Calculated properties

| Compound | Symmetry | Case | Method | Remark | Density of states within about 0.2 eV of the Fermi level [states/eV per atom] |
|---|---|---|---|---|---|
| ordered Ta0.8Nb0.2Mo(110) | P4/mmm | 4.5 Å thick film | vdW-DF2 | doubtful | 1.501 |
| Pt3Pd | P63/mmc | (0001) surface, 7.0 Å film | v2-sregTM | - | 1.943 |
| Y5Bi4Se(100) | I4/m | 4.8 Å thick film | r2SCAN+D3(BJ)-ATM+SOC | - | 0.552 |
| C40 TiSi2(11-20) | P6222 | 8.6 Å thick film | HISS | - | 0.332 |